Computed values

r2SCAN gives a (10-10)-oriented surface of WC-type NbN a surface energy of 2.88 J/m2. HSE06 predicts that HfP$_2$S$_6$ (Fdd2) has a calculated least direct gap of 3.40 eV, a calculated band gap with spin-orbit coupling of 3.31 eV, a density of 2.79 g/cm³ and an energy above competing phases of -32 meV/atom. r²SCAN, against HSE06's band edges predicts that $\mathrm{Cl_{i}}$ in ZnCN$_2$ (I-42d) has a defect's acceptor level, above the valence-band top of 1.62 eV and a defect's deepest level, from the nearer band edge of 1.62 eV. HSE06, as a correction to r²SCAN+rVV10 predicts that a (001)-oriented surface of Cu$_2$ZnSiSeS$_3$ (Cm) has an ionisation energy by HSE06 at the most stable face of 5.27 eV and an electron affinity by HSE06 of 2.95 eV.